Computed values

[DFT-r2SCAN] intermetallic PrRuAl4 (Pmma): ratio of the second-largest to the largest principal plasma energy = 0.80, solar absorptance of a flat surface = 47 %, visible light transmission (VLT) at 10 nm film thickness = 26 %, negative of the ratio of the real to the imaginary part of the permittivity at 300 nm = 0.0334, reflectance at 300 nm = 49 %, reflectivity difference ΔR between polarisations at λ = 300 nm = 4 points